First-principles data

Experiment gives Cr (Im-3m) a work function of 4.5 eV (in vacuum). According to r2SCAN, the (211) surface of Cr in Im-3m has an electron work function of 3.95 eV.

At the r2SCAN level, the (010) Rh₂Cd₂B surface in Cmcm, orthorhombic shows an electron work function of 3.76 eV.

According to r2SCAN, the (031) Zr₂V₃Si₄ surface in Pnma, orthorhombic has an electron work function of 4.43 eV.

According to r2SCAN, the (111) ScCoC₂ surface in P4/nmm, tetragonal (no spin) has an electron work function of 3.94 eV.

At the r2SCAN level, the (010) Y₃Ni surface in Pnma, orthorhombic shows an electron work function of 2.92 eV.

According to r2SCAN, the (001) TaNb₂O₆ surface in P4₂/mnm, tetragonal has an electron work function of 3.17 eV.

According to r2SCAN, the (20-1) surface of Fe8Co2Ga in C2/m has an electron work function of 4.59 eV.

According to r2SCAN, the (130) Hf₄TlN₂ surface in Cmcm, orthorhombic has an electron work function of 3.85 eV.

At the r2SCAN level, the (110) CaGdPt₄ surface in F4̄3m, cubic shows an electron work function of 3.88 eV.

According to r²SCAN+rVV10, the (310) A15 V₃Ir surface has an electron work function of 4.44 eV.

At the r²SCAN+rVV10 level, the (100) surface of LiTeBr4 in Cccm shows an electron work function of 5.77 eV.

According to r2SCAN, the (011̄2) Ti₃NbAl₂ surface in P3̄m1, trigonal has an electron work function of 3.97 eV.

At the r2SCAN level, the (311) surface of Fe2TiGa in Fm-3m shows an electron work function of 3.82 eV.

According to r2SCAN, the (111) Ti₄VSi₃ surface in I4/mcm, tetragonal has an electron work function of 4.18 eV.

At the r2SCAN level, the (113) surface of Mg6AuIn3 in P21/m shows an electron work function of 3.85 eV.

According to r²SCAN+rVV10, the (112) Hf₂Ge surface in I4/mcm, tetragonal has an electron work function of 3.74 eV.

Experiment gives WSi2 (I4/mmm) a work function of 4.7 eV (300 K). At the r2SCAN level, the (001) tetragonal tungsten disilicide surface in I4/mmm, tetragonal shows an electron work function of 4.60 eV.

At the r2SCAN level, the (110) L21 ScNi₂Ga surface (no spin) shows an electron work function of 3.91 eV.

According to r2SCAN, the (112) V₂FeGe surface in P4₂/mmc, tetragonal has an electron work function of 4.02 eV.

At the r2SCAN level, the (103) ScPt₂In₇ surface in I4/mmm, tetragonal shows an electron work function of 3.91 eV.

At the r2SCAN level, the (010) surface of FePd5 in Cmmm shows an electron work function of 4.80 eV.

According to r2SCAN, the (112) Nd₅Pd₂Bi surface in I4/mcm, tetragonal has an electron work function of 2.75 eV.

At the r²SCAN+rVV10 level, the (0001) Sc₃Mg₂Tc surface in P3̄m1, trigonal shows an electron work function of 3.64 eV.

When NbN (phase not stated) is measured, the work function is 3.92 eV. At the PBEsol level, the (202̄1) delta′-niobium nitride surface shows an electron work function of 3.73 eV.